First-principles data

| crystal | space group | method | unit-cell parameter a [Å] | lattice parameter c [Å] | density ρ [g/cm3] | average nearest-neighbour interatomic distance [Å] |
|---|---|---|---|---|---|---|
| CuIn2SnBi | P3m1 | r2SCAN meta-GGA | 4.360 | 7.799 | 8.029 | 2.774 |